Relaxed structures from a DFT study of Nb on Mg's site in MgZnSe2 (P-4m2)

They can include metastable forms and reference structures, such as a clean host or a free molecule. Learned potentials proposed many of the starting structures, and made any amorphous part.

A periodic cell (Mg11NbSe24Zn12, charge +3), relaxed in r2SCAN+rVV10:
48
Lattice="-4.0806 -8.1612 -5.8158 4.0806 -8.1612 5.8158 -8.1612 4.0806 5.8158" pbc="T T T"
Zn -6.297 -6.147 -2.805
Se -2.077 -12.21 -1.519
Se -6.096 -8.179 -1.529
Se -2.047 -8.173 -1.504
Se -6.154 -4.095 -1.545
Se -2.089 -4.123 -1.535
Mg -4.128 -12.19 0.002
Mg -4.081 -8.173 0.043
Mg -4.129 -4.131 0.005
Nb -0.005 -0.005 0.001
Mg -8.115 -4.087 0.07
Se -0.018 -14.387 1.474
Se -8.123 -6.15 1.512
Se -4.071 -6.136 1.536
Se 0.013 -6.113 1.537
Se -4.106 -2.058 1.479
Se -8.144 -2.011 1.494
Se 0.006 -1.956 1.459
Se -4.08 -10.209 1.573
Se -0.01 -10.213 1.553
Zn -6.126 -9.996 2.825
Zn -2.045 -10.188 2.943
Zn -6.086 -6.094 2.914
Zn -2.044 -6.114 2.893
Zn -6.12 -2.069 2.893
Zn -10.021 -6.093 2.98
Zn -10.027 -2.084 2.985
Zn -2.222 -2.032 2.97
Se -2.025 -4.066 4.245
Se 2.156 -8.166 4.333
Se -6.107 -8.121 4.323
Se -1.978 -8.142 4.272
Se -6.132 -4.072 4.279
Se -6.109 -0.036 4.294
Se -6.237 -12.237 4.351
Mg -8.175 -0.071 5.738
Mg -8.169 -8.102 5.763
Mg -4.024 -8.139 5.779
Mg -8.135 -4.086 5.828
Mg -4.076 -4.069 5.752
Mg -4.065 -0.019 5.806
Mg -0.037 -8.144 5.876
Se -4.076 -6.092 7.315
Se -0.039 -6.076 7.341
Se -4.063 -2.063 7.335
Zn -6.101 -6.31 8.598
Zn -2.079 -6.297 8.645
Zn -6.095 -1.858 8.608

A periodic cell (Mg11NbSe24Zn12, charge +1, atomic moments summing to 1.5 μB), relaxed in r2SCAN+rVV10:
48
Lattice="-4.0806 -8.1612 -5.8158 4.0806 -8.1612 5.8158 -8.1612 4.0806 5.8158" pbc="T T T"
Nb -4.077 -8.164 -5.811
Zn -6.17 -6.129 -2.873
Se -2.049 -12.233 -1.528
Se -6.117 -8.167 -1.527
Se -2.039 -8.162 -1.523
Se -6.131 -4.082 -1.534
Se -2.056 -4.092 -1.528
Mg -4.08 -8.165 0.008
Mg -8.143 -4.081 0.021
Mg -4.097 -4.095 0.001
Se -0.007 -14.281 1.528
Se -4.082 -10.204 1.533
Se 0.001 -10.202 1.533
Se -8.152 -6.127 1.52
Se -4.077 -6.126 1.524
Se 0.009 -6.12 1.531
Se -8.158 -2.033 1.517
Se -4.088 -2.045 1.511
Se -0.002 -2.043 1.528
Zn -2.043 -10.199 2.908
Zn -6.125 -10.144 2.879
Zn -10.147 -6.111 2.928
Zn -6.11 -6.117 2.906
Zn -2.041 -6.118 2.899
Zn -10.154 -2.05 2.927
Zn -6.12 -2.051 2.902
Zn -2.098 -2.038 2.928
Se -6.131 -12.241 4.278
Se -6.115 -8.153 4.293
Se -2.024 -8.157 4.277
Se 2.055 -8.164 4.28
Se -6.123 -4.081 4.282
Se -2.037 -4.078 4.276
Se -6.12 -0.009 4.284
Mg -4.063 -8.161 5.8
Mg -0.019 -8.158 5.832
Mg -8.16 -8.129 5.789
Mg -8.15 -4.08 5.816
Mg -4.08 -4.079 5.795
Mg -0.012 -4.069 5.813
Mg -8.164 -0.032 5.785
Mg -4.081 -0.001 5.809
Se -4.081 -6.119 7.327
Se -0.008 -6.111 7.339
Se -4.075 -2.044 7.332
Zn -6.11 -6.176 8.687
Zn -2.054 -6.173 8.693
Zn -6.105 -1.991 8.69

A periodic cell (Mg11NbSe24Zn12, charge -1, atomic moments summing to 2.5 μB), relaxed in r2SCAN+rVV10:
48
Lattice="-4.0806 -8.1612 -5.8158 4.0806 -8.1612 5.8158 -8.1612 4.0806 5.8158" pbc="T T T"
Zn -6.096 -6.112 -2.898
Zn -2.007 -10.202 -2.844
Zn -2.019 -6.108 -2.847
Se -2.017 -12.299 -1.541
Se -2.019 -8.156 -1.477
Se -6.109 -8.146 -1.497
Se -6.165 -4.07 -1.472
Se -2.062 -4.028 -1.52
Mg -4.047 -12.251 0.011
Mg -4.073 -8.167 0.028
Mg 0.015 -8.169 0.038
Mg -8.166 -8.121 -0.018
Mg -8.273 -4.071 -0.011
Mg -4.103 -4.074 0.026
Mg -0.015 -3.938 -0.015
Se -0.055 -10.302 1.428
Se -0.054 -6.036 1.43
Se -4.04 -10.21 1.549
Se -8.155 -6.104 1.54
Se -8.168 -2.045 1.543
Se 0.041 -14.334 1.613
Se -4.055 -6.126 1.557
Se -4.082 -2.054 1.57
Se 0.054 -1.984 1.608
Zn -6.097 -10.263 2.923
Zn -6.112 -6.131 2.916
Zn -6.127 -2.04 2.921
Zn -2.008 -2.01 2.903
Zn -1.996 -10.19 2.954
Zn -2.001 -6.149 2.953
Se 1.839 -8.171 3.855
Se -6.085 -8.19 4.283
Se -6.119 -4.09 4.31
Se -2.009 -4.082 4.301
Se -6.133 0.028 4.284
Se -6.29 -12.232 4.356
Se -1.899 -8.171 4.358
Mg -8.138 -8.314 5.792
Mg -4.005 -8.206 5.772
Nb 3.555 -8.159 5.777
Mg -4.056 -4.091 5.804
Mg 0.313 -8.158 5.896
Se -4.031 -6.162 7.279
Se -4.023 -2.017 7.28
Se 0.007 -6.095 7.381
Zn -6.124 -6.226 8.537
Zn -6.12 -1.957 8.541
Zn -2.037 -6.049 8.748

A periodic cell (Mg11NbSe24Zn12, charge -3, atomic moments summing to 2.5 μB), relaxed in r2SCAN+rVV10 with forces of up to 0.22 eV/Å left:
48
Lattice="-4.0806 -8.1612 -5.8158 4.0806 -8.1612 5.8158 -8.1612 4.0806 5.8158" pbc="T T T"
Zn -2.049 -10.238 -2.892
Zn -6.349 -6.039 -2.638
Se -1.984 -4.16 -1.611
Se -2.053 -12.268 -1.539
Se -1.997 -8.196 -1.512
Se -6.122 -8.188 -1.433
Se -6.207 -3.956 -1.361
Mg -3.999 -4.048 -0.108
Mg -4.024 -8.224 0.047
Mg -0.025 -3.983 -0.033
Mg -4.014 -12.191 0.082
Mg -8.15 -8.147 0.087
Mg -8.382 -4.018 0.063
Se 0.051 -10.279 1.445
Se -4.009 -6.071 1.451
Se -0.011 -6.088 1.472
Se -3.987 -2.052 1.515
Se -8.048 -1.959 1.521
Se 0.048 -1.938 1.496
Se -4.084 -10.193 1.576
Se -8.122 -6.08 1.561
Se -0.275 -14.034 1.878
Zn -10.278 -2.473 2.463
Zn -2.015 -10.244 2.795
Zn 2.006 -6.177 2.905
Zn -2.011 -6.127 2.899
Zn -6.022 -5.995 2.869
Zn -6.025 -2.01 2.899
Zn -1.94 -2.032 2.91
Zn -7.2 -10.21 3.848
Se -5.938 -12.453 4.031
Se -1.909 -8.178 4.245
Se -6.003 -7.953 4.23
Se 2.204 -8.198 4.279
Se -1.975 -4.097 4.309
Se -6.048 -4.009 4.302
Se -6.076 -0.038 4.327
Mg -8.061 -8.419 5.719
Mg -4.003 -8.158 5.711
Mg 0.171 -8.198 5.757
Mg -8.112 -4.106 5.817
Mg -4.007 -4.076 5.849
Nb -7.776 -11.808 5.891
Se -4.07 -6.166 7.278
Se 0.038 -6.191 7.284
Se -4.122 -2.044 7.336
Zn -2.023 -6.29 8.61
Zn -6.107 -6.166 8.733

A periodic cell (Mg11NbSe24Zn12, charge -2, atomic moments summing to 2 μB), relaxed in r2SCAN+rVV10:
48
Lattice="-4.0806 -8.1612 -5.8158 4.0806 -8.1612 5.8158 -8.1612 4.0806 5.8158" pbc="T T T"
Se -4.029 -5.983 -3.968
Zn -2.175 -10.105 -2.961
Zn -6.169 -6.128 -2.833
Zn -1.954 -6.126 -2.722
Se -2.146 -12.091 -1.622
Se -6.176 -8.189 -1.502
Se -2.025 -8.176 -1.458
Se -6.2 -4.047 -1.492
Se -2.009 -4.065 -1.45
Nb -0.111 -15.865 -0.094
Mg -4.108 -8.169 -0.009
Mg -8.286 -4.059 -0.012
Mg -4.111 -4.069 -0.023
Mg -0.009 -8.141 0.114
Mg -0.007 -4.043 0.117
Se -0.026 -10.372 1.357
Se -0.059 -1.841 1.422
Se -4.069 -10.223 1.491
Se -8.216 -6.082 1.519
Se -4.128 -6.112 1.495
Se -8.195 -2.028 1.533
Se -4.115 -2.044 1.538
Se 0.051 -6.098 1.554
Zn -1.985 -10.238 2.814
Zn -1.993 -6.135 2.785
Zn -6.135 -10.206 2.861
Zn -6.154 -6.091 2.898
Zn -2.01 -2.056 2.873
Zn -6.146 -2.031 2.923
Se 1.95 -8.386 4.133
Se -6.166 -12.284 4.192
Se -2.037 -8.195 4.218
Se -6.105 -8.139 4.234
Se -6.171 -4.071 4.301
Se -2.086 -4.114 4.252
Se -6.171 0.017 4.29
Mg -8.242 -8.48 5.657
Mg -4.072 -8.191 5.742
Mg 0.037 -8.225 5.726
Mg -0.01 -4.088 5.749
Mg -4.105 -4.101 5.802
Mg -4.141 0.023 5.832
Se -4.087 -6.177 7.278
Se 0.041 -6.165 7.27
Se -4.061 -2.042 7.26
Zn -6.199 -6.272 8.606
Zn -2.032 -6.151 8.648
Zn -5.013 -2.048 9.584

A periodic cell (Mg11NbSe24Zn12, atomic moments summing to 2 μB), relaxed in r2SCAN+rVV10:
48
Lattice="-4.0806 -8.1612 -5.8158 4.0806 -8.1612 5.8158 -8.1612 4.0806 5.8158" pbc="T T T"
Zn -6.123 -6.114 -2.861
Zn -1.995 -10.205 -2.825
Zn -1.985 -6.106 -2.82
Se -2.016 -12.286 -1.51
Se -6.13 -8.157 -1.498
Se -2.019 -8.157 -1.479
Se -6.165 -4.072 -1.49
Se -2.039 -4.033 -1.498
Mg -4.064 -12.252 -0.001
Mg -4.078 -8.157 0.012
Mg -8.251 -4.075 0.006
Mg -4.098 -4.072 0.008
Mg 0.003 -3.996 0.01
Se -4.068 -10.209 1.517
Se -0.021 -10.247 1.488
Se -8.177 -6.111 1.534
Se -4.085 -6.114 1.532
Se -0.015 -6.077 1.489
Se -8.172 -2.035 1.528
Se -4.066 -2.026 1.532
Se 0.05 -14.3 1.642
Se 0.041 -2.009 1.63
Zn -6.131 -10.19 2.856
Zn -2.032 -10.218 2.905
Zn -6.129 -6.121 2.905
Zn -2.034 -6.119 2.898
Zn -6.124 -2.033 2.897
Zn -2.049 -2.039 2.948
Se 2.019 -8.175 4.134
Se -6.166 -12.251 4.211
Se -6.126 -8.178 4.272
Se -2.014 -8.168 4.271
Se -6.127 -4.075 4.279
Se -2.031 -4.093 4.298
Se -6.139 0.019 4.271
Mg -8.144 -8.242 5.826
Mg -4.068 -8.19 5.774
Mg 0.044 -8.173 5.78
Nb 4.011 -8.153 5.807
Mg -8.14 -4.08 5.841
Mg -4.085 -4.085 5.795
Mg -4.108 0.028 5.805
Se -4.077 -6.146 7.284
Se 0.04 -6.144 7.323
Se -4.085 -2.029 7.294
Zn -6.121 -6.171 8.635
Zn -2.036 -6.141 8.652
Zn -6.124 -2.006 8.651

A periodic cell (Mg11NbSe24Zn12, charge +2, atomic moments summing to 0.8 μB), relaxed in r2SCAN+rVV10:
48
Lattice="-4.0806 -8.1612 -5.8158 4.0806 -8.1612 5.8158 -8.1612 4.0806 5.8158" pbc="T T T"
Zn -6.229 -6.146 -2.859
Se -6.154 -4.095 -1.551
Se -2.051 -12.217 -1.524
Se -6.108 -8.177 -1.535
Se -2.032 -8.166 -1.511
Se -2.072 -4.112 -1.535
Mg -4.103 -12.209 -0.008
Mg -4.079 -8.167 0.017
Mg -8.146 -4.085 0.031
Mg -4.121 -4.115 -0.006
Se -0.005 -14.364 1.52
Se -4.076 -10.206 1.545
Se 0.008 -10.221 1.534
Se -8.132 -6.135 1.507
Se -4.07 -6.131 1.525
Se 0.022 -6.103 1.528
Se -4.094 -2.05 1.483
Se -8.149 -2.025 1.494
Se 0.008 -1.974 1.513
Zn -2.035 -10.203 2.909
Zn -6.119 -10.072 2.854
Zn -10.076 -6.096 2.946
Zn -6.094 -6.103 2.906
Zn -2.035 -6.112 2.888
Zn -10.09 -2.072 2.946
Zn -6.118 -2.057 2.89
Zn -2.151 -2.039 2.933
Se -6.203 -12.237 4.27
Se -1.976 -8.155 4.258
Se 2.144 -8.167 4.264
Se -6.1 -8.135 4.304
Se -6.123 -4.073 4.275
Se -2.025 -4.071 4.254
Se -6.116 -0.018 4.28
Mg -4.022 -8.156 5.774
Mg 0.001 -8.155 5.836
Mg -8.15 -8.135 5.774
Mg -8.133 -4.082 5.824
Mg -4.072 -4.07 5.767
Mg -8.168 -0.035 5.758
Mg -4.074 -0.006 5.798
Nb -8.154 4.074 5.808
Se -4.073 -6.112 7.302
Se -0.021 -6.099 7.324
Se -4.061 -2.045 7.324
Zn -6.093 -6.248 8.637
Zn -6.09 -1.922 8.649
Zn -2.067 -6.228 8.66

A periodic cell (Mg11NbSe24Zn12, charge -1, atomic moments summing to 2.5 μB), relaxed in r2SCAN+rVV10:
48
Lattice="-4.0806 -8.1612 -5.8158 4.0806 -8.1612 5.8158 -8.1612 4.0806 5.8158" pbc="T T T"
Zn -2.094 -10.178 -2.915
Zn -6.152 -6.116 -2.768
Zn -1.95 -6.109 -2.774
Se -2.075 -12.238 -1.558
Se -6.091 -8.186 -1.468
Se -2.024 -8.176 -1.47
Se -6.126 -4.029 -1.46
Se -1.972 -4.016 -1.493
Mg -8.145 -8.168 0.018
Mg -8.177 -4.113 0.028
Mg -4.04 -4.08 -0.007
Mg -4.049 -12.192 0.069
Mg -4.057 -8.244 0.089
Se -0.031 -10.248 1.456
Se -4.054 -6.122 1.517
Se -0.033 -6.047 1.46
Se -8.149 -2.064 1.546
Se -4.025 -2.047 1.532
Se 0.018 -1.811 1.455
Se -4.205 -10.222 1.645
Se -8.162 -6.141 1.56
Se 0.022 -14.087 1.818
Zn -2.087 -10.212 2.834
Zn -6.094 -6.121 2.889
Zn -2.017 -6.123 2.915
Zn 1.977 -6.127 2.871
Zn -6.074 -2.084 2.902
Zn -1.949 -2.029 2.895
Zn -6.63 -10.298 3.363
Se -6.021 -12.492 4.212
Se 2.119 -8.201 4.16
Se -1.961 -8.18 4.275
Se -6.085 -8.109 4.316
Se -6.091 -4.101 4.298
Se -1.988 -4.078 4.293
Se -6.089 -0.058 4.282
Nb -8.044 -11.743 5.709
Mg -8.171 -8.289 5.761
Mg -4.017 -8.216 5.779
Mg 0.142 -8.212 5.751
Mg -8.132 -4.077 5.838
Mg -4.032 -4.104 5.809
Mg -8.106 0.165 5.841
Se -4.047 -6.177 7.285
Se 0.114 -6.181 7.285
Se -4.139 -2.058 7.318
Zn -1.968 -6.278 8.591
Zn -6.134 -6.152 8.622

A periodic cell (Mg23NbSe48Zn24, charge +3), relaxed in r2SCAN+rVV10:
96
Lattice="0 8.1612 11.6317 8.1612 -12.2419 0 8.1612 12.2419 0" pbc="T T T"
Mg 8.157 -4.092 0.005
Nb 16.316 0.005 0.003
Mg 8.158 4.109 0.016
Mg 4.142 0.007 0.056
Mg 12.182 0.007 0.052
Se 8.16 -10.306 1.48
Se 8.16 -6.152 1.526
Se 4.112 -2.048 1.507
Se 8.16 -2.038 1.509
Se 12.206 -2.048 1.504
Se 4.122 2.064 1.506
Se 8.161 2.052 1.518
Se 12.203 2.062 1.506
Se 4.084 6.132 1.525
Se 12.236 6.13 1.528
Se 8.159 6.17 1.533
Se 8.156 10.314 1.477
Zn 6.112 -6.107 2.88
Zn 10.209 -6.107 2.88
Zn 6.161 -2.029 2.917
Zn 10.16 -2.03 2.917
Zn 6.162 2.057 2.931
Zn 10.161 2.057 2.93
Zn 6.115 6.118 2.895
Zn 10.205 6.119 2.896
Zn 2.246 2.033 3.005
Zn 14.077 2.033 3.006
Zn 5.919 10.211 3.008
Zn 10.393 10.218 3.005
Se 6.115 -4.08 4.27
Se 10.205 -4.081 4.27
Se 2.029 0.005 4.312
Se 6.108 0.004 4.285
Se 10.212 0.004 4.285
Se 14.289 0.002 4.31
Se 2.029 4.084 4.263
Se 6.118 4.101 4.29
Se 10.198 4.1 4.29
Se 14.29 4.085 4.266
Se 6.135 8.172 4.278
Se 10.178 8.176 4.274
Mg 8.16 -4.072 5.758
Mg 4.099 0.002 5.842
Mg 8.16 0.027 5.782
Mg 12.219 -0.001 5.842
Mg 4.079 4.091 5.807
Mg 8.157 4.095 5.816
Mg 12.235 4.091 5.805
Mg 4.07 8.166 5.795
Mg 8.157 8.18 5.834
Mg 12.245 8.172 5.787
Mg 8.16 16.295 5.793
Mg 8.157 12.249 5.868
Se 8.163 -6.108 7.308
Se 8.161 -2.045 7.318
Se 8.159 2.041 7.328
Se 4.077 2.054 7.333
Se 12.24 2.053 7.33
Se 4.083 6.144 7.349
Se 8.159 6.135 7.338
Se 12.232 6.15 7.342
Se 4.086 10.18 7.363
Se 8.161 10.205 7.358
Se 12.236 10.182 7.361
Se 8.158 14.301 7.352
Zn 6.126 -1.828 8.613
Zn 10.195 -1.823 8.612
Zn 2.037 5.924 8.607
Zn 14.282 5.919 8.589
Zn 6.124 2.088 8.691
Zn 10.194 2.093 8.689
Zn 6.14 6.115 8.735
Zn 10.177 6.118 8.736
Zn 6.107 14.25 8.704
Zn 10.208 14.251 8.705
Zn 6.139 10.212 8.751
Zn 10.183 10.214 8.75
Se 6.101 0.045 10.115
Se 10.22 0.049 10.114
Se 2.054 4.055 10.117
Se 6.129 4.085 10.103
Se 10.185 4.088 10.101
Se 14.259 4.058 10.111
Se 6.1 8.162 10.1
Se 10.221 8.164 10.1
Se 14.399 8.166 10.147
Se 6.132 12.248 10.108
Se 10.187 12.249 10.109
Se 1.922 8.166 10.159
Mg 8.16 0.056 11.564
Mg 4.108 4.063 11.626
Mg 12.206 4.064 11.622
Mg 8.16 8.171 11.625
Mg 4.109 12.278 11.627
Mg 12.21 12.277 11.628
Mg 8.154 16.276 11.562

A periodic cell (Mg23NbSe48Zn24, charge +1, atomic moments summing to 1.5 μB), relaxed in r2SCAN+rVV10:
96
Lattice="0 8.1612 11.6317 8.1612 -12.2419 0 8.1612 12.2419 0" pbc="T T T"
Mg 8.159 -4.08 0.002
Mg 4.106 0.002 0.021
Mg 8.159 0.003 0.002
Mg 12.21 0.002 0.022
Mg 4.09 4.089 -0.001
Mg 8.161 4.083 0.003
Mg 12.231 4.09 -0.001
Nb 8.159 12.244 0.008
Se 8.162 -10.206 1.539
Se 8.162 -6.127 1.527
Se 4.088 -2.044 1.521
Se 8.161 -2.04 1.523
Se 12.234 -2.044 1.522
Se 4.089 2.046 1.523
Se 8.162 2.044 1.526
Se 12.236 2.046 1.523
Se 4.081 6.122 1.527
Se 8.161 6.129 1.529
Se 12.241 6.122 1.528
Se 8.16 10.21 1.536
Zn 6.119 -6.118 2.901
Zn 10.204 -6.118 2.901
Zn 6.132 -2.039 2.912
Zn 10.19 -2.039 2.913
Zn 2.099 2.037 2.942
Zn 6.132 2.041 2.916
Zn 10.192 2.041 2.915
Zn 14.226 2.039 2.943
Zn 6.118 6.116 2.905
Zn 10.203 6.117 2.905
Zn 6.063 10.204 2.942
Zn 10.258 10.207 2.939
Se 6.117 -4.083 4.285
Se 10.204 -4.083 4.285
Se 2.04 -0.001 4.303
Se 6.116 -0.001 4.29
Se 10.204 -0.001 4.29
Se 14.281 -0.001 4.301
Se 2.038 4.081 4.285
Se 6.118 4.084 4.289
Se 10.202 4.083 4.289
Se 14.284 4.082 4.286
Se 6.123 8.162 4.288
Se 10.195 8.166 4.285
Mg 8.16 -4.078 5.797
Mg 4.091 0.003 5.828
Mg 8.159 0.015 5.804
Mg 12.229 0.003 5.826
Mg 4.081 4.08 5.816
Mg 8.159 4.083 5.815
Mg 12.237 4.079 5.815
Mg 4.076 8.162 5.813
Mg 8.159 8.163 5.823
Mg 12.243 8.164 5.809
Mg 8.159 12.242 5.833
Mg 8.16 16.31 5.81
Se 8.16 -6.119 7.327
Se 8.163 -2.038 7.328
Se 4.079 2.044 7.344
Se 8.161 2.042 7.339
Se 12.244 2.044 7.343
Se 4.079 6.126 7.347
Se 8.161 6.121 7.342
Se 12.242 6.127 7.343
Se 4.083 10.197 7.348
Se 8.161 10.201 7.347
Se 12.241 10.195 7.349
Se 8.161 14.286 7.344
Zn 6.128 -1.981 8.686
Zn 10.198 -1.979 8.688
Zn 6.123 2.051 8.713
Zn 10.2 2.054 8.712
Zn 2.034 6.068 8.688
Zn 6.126 6.117 8.727
Zn 10.196 6.117 8.726
Zn 14.285 6.066 8.686
Zn 6.126 10.203 8.732
Zn 10.197 10.204 8.732
Zn 6.12 14.272 8.717
Zn 10.202 14.274 8.718
Se 6.115 0.007 10.107
Se 10.209 0.01 10.106
Se 2.044 4.077 10.108
Se 6.122 4.08 10.105
Se 10.197 4.081 10.105
Se 14.274 4.077 10.107
Se 2.022 8.165 10.099
Se 6.115 8.159 10.105
Se 10.204 8.16 10.104
Se 14.294 8.163 10.097
Se 6.124 12.243 10.106
Se 10.198 12.244 10.106
Mg 8.162 0.03 11.606
Mg 4.089 4.074 11.63
Mg 12.229 4.074 11.63
Mg 8.159 16.294 11.606

A periodic cell (Mg23NbSe48Zn24, charge -1, atomic moments summing to 2.5 μB), relaxed in r2SCAN+rVV10:
96
Lattice="0 8.1612 11.6317 8.1612 -12.2419 0 8.1612 12.2419 0" pbc="T T T"
Mg 12.539 -0.001 0.064
Se 8.155 -6.162 1.495
Se 12.235 -2.069 1.536
Se 4.069 -2.023 1.519
Se 8.153 -2.041 1.503
Se 4.077 2.038 1.507
Se 8.145 2.05 1.485
Se 12.237 2.073 1.53
Se 4.081 6.123 1.5
Se 12.239 6.124 1.504
Se 8.153 6.165 1.484
Se 8.176 -10.243 1.566
Se 8.184 10.251 1.571
Zn 6.121 -6.125 2.889
Zn 10.196 -6.119 2.88
Zn 6.113 -2.026 2.881
Zn 10.194 -2.048 2.885
Zn 2.043 2.046 2.907
Zn 10.185 2.049 2.858
Zn 14.293 2.024 2.891
Zn 6.117 2.055 2.877
Zn 6.124 6.14 2.885
Zn 10.187 6.132 2.879
Zn 6.137 10.223 2.887
Zn 10.205 10.201 2.931
Se 10.211 0.012 4.249
Se 10.154 4.08 4.249
Se 6.112 -4.075 4.264
Se 10.197 -4.086 4.271
Se 2.025 0.014 4.294
Se 6.121 0.02 4.266
Se 14.271 -0.001 4.311
Se 2.064 4.096 4.276
Se 6.121 4.095 4.272
Se 14.27 4.087 4.281
Se 10.195 8.142 4.293
Se 6.117 8.155 4.29
Mg 12.2 4.028 5.747
Mg 8.151 -4.086 5.788
Mg 8.177 0.037 5.766
Mg 12.229 -0.021 5.811
Mg 4.065 0.061 5.776
Mg 0.009 4.05 5.768
Mg 4.088 4.117 5.814
Mg 8.15 4.112 5.818
Mg 4.077 8.156 5.8
Mg 8.152 8.158 5.817
Mg 12.24 8.151 5.806
Mg 8.154 12.22 5.825
Se 8.208 -6.153 7.268
Se 8.21 -2.008 7.257
Se 12.233 2.027 7.329
Se 4.088 2.071 7.337
Se 8.155 2.056 7.326
Se 12.171 6.056 7.253
Se 4.076 10.187 7.34
Se 12.184 10.253 7.252
Se 8.16 14.277 7.332
Se 4.08 6.138 7.351
Se 8.16 6.135 7.369
Se 8.169 10.183 7.364
Zn 6.125 -1.949 8.534
Zn 14.278 6.014 8.527
Zn 10.199 -2.104 8.742
Zn 10.196 2.034 8.716
Zn 6.124 2.052 8.728
Zn 6.112 6.141 8.739
Zn 2.034 6.184 8.749
Zn 6.116 10.182 8.727
Zn 6.118 14.276 8.715
Zn 10.199 14.303 8.718
Zn 10.214 6.163 8.756
Zn 10.22 10.158 8.754
Se 14.053 8.154 9.653
Se 6.129 -0.013 10.066
Se 10.193 -0.014 10.083
Se 2.03 4.101 10.094
Se 6.113 4.089 10.112
Se 10.196 4.079 10.093
Se 14.281 4.09 10.07
Se 6.087 8.164 10.135
Se 6.113 12.237 10.095
Se 10.208 12.249 10.084
Se 1.87 8.162 10.156
Se 10.302 8.161 10.187
Mg 8.16 -0.09 11.622
Mg 4.059 4.099 11.629
Mg 8.161 4.06 11.629
Mg 12.242 4.093 11.611
Mg 3.966 8.166 11.596
Mg 8.187 8.16 11.595
Nb 15.791 8.163 11.561
Mg 4.065 12.236 11.617
Mg 12.25 12.238 11.608
Mg 8.164 12.27 11.611
Mg 8.152 16.422 11.625

A periodic cell (Mg23NbSe48Zn24, atomic moments summing to 2 μB), relaxed in r2SCAN+rVV10:
96
Lattice="0 8.1612 11.6317 8.1612 -12.2419 0 8.1612 12.2419 0" pbc="T T T"
Mg 8.184 -8.221 0.021
Mg 4.086 -4.08 0.01
Mg 8.177 -4.096 0.015
Mg 12.255 -4.077 0.002
Mg 4.034 -0.003 0.035
Mg 12.168 -0.006 0.003
Mg 4.085 4.079 0.003
Mg 8.174 4.096 0
Mg 8.181 8.219 0.022
Se 8.228 -10.273 1.547
Se 8.174 -6.154 1.523
Se 4.099 -2.047 1.546
Se 8.184 -2.043 1.527
Se 12.28 -2.038 1.527
Se 4.104 2.047 1.537
Se 8.181 2.045 1.513
Se 12.281 2.031 1.52
Se 4.088 6.123 1.524
Se 8.169 6.147 1.517
Se 12.249 6.112 1.524
Se 8.225 10.264 1.558
Zn 6.129 -6.129 2.903
Zn 10.211 -6.121 2.912
Zn 6.143 -2.039 2.911
Zn 10.232 -2.034 2.9
Zn 2.085 2.042 2.947
Zn 10.226 2.035 2.886
Zn 14.333 2.026 2.911
Zn 6.147 2.051 2.904
Zn 6.13 6.121 2.903
Zn 10.206 6.116 2.905
Zn 6.167 10.205 2.924
Zn 10.243 10.196 2.962
Se 6.131 -4.09 4.287
Se 10.218 -4.075 4.285
Se 2.063 0.006 4.321
Se 6.147 0.008 4.287
Se 10.228 0.004 4.282
Se 14.298 -0.003 4.309
Se 2.061 4.094 4.309
Se 6.13 4.087 4.293
Se 10.199 4.066 4.272
Se 14.303 4.069 4.284
Se 10.212 8.137 4.31
Se 6.136 8.158 4.29
Mg 8.173 -4.081 5.801
Mg 4.109 0.034 5.815
Mg 8.188 0.008 5.804
Mg 12.254 -0.009 5.826
Mg 12.243 4.036 5.781
Mg 0.015 4.074 5.816
Mg 4.099 4.093 5.836
Mg 8.17 4.075 5.813
Mg 12.259 8.148 5.821
Mg 4.093 8.164 5.813
Mg 8.168 8.151 5.825
Mg 8.175 12.242 5.831
Se 8.173 -6.12 7.328
Se 8.174 -2.038 7.324
Se 8.176 2.039 7.344
Se 8.15 6.109 7.345
Se 12.211 6.074 7.298
Se 8.15 10.195 7.344
Se 12.218 10.222 7.303
Se 12.256 2.029 7.35
Se 4.105 2.055 7.362
Se 4.086 6.136 7.354
Se 4.079 10.193 7.35
Se 8.173 14.285 7.352
Zn 6.113 -1.963 8.648
Zn 14.268 6.033 8.641
Zn 10.201 -2.052 8.73
Zn 10.212 2.033 8.729
Zn 6.147 2.052 8.743
Zn 2.042 6.131 8.728
Zn 6.12 6.124 8.742
Zn 10.194 6.103 8.715
Zn 6.117 10.192 8.737
Zn 10.196 10.204 8.712
Zn 6.135 14.271 8.736
Zn 10.214 14.288 8.732
Se 14.058 8.154 9.905
Se 6.145 0.001 10.113
Se 10.21 -0.009 10.108
Se 2.049 4.089 10.112
Se 6.135 4.086 10.126
Se 10.213 4.074 10.112
Se 14.302 4.074 10.114
Se 1.993 8.16 10.137
Se 6.076 8.16 10.127
Se 10.154 8.155 10.088
Se 6.13 12.234 10.114
Se 10.214 12.24 10.104
Nb 16.075 8.153 11.489
Mg 8.126 8.158 11.629
Mg 12.255 12.234 11.627
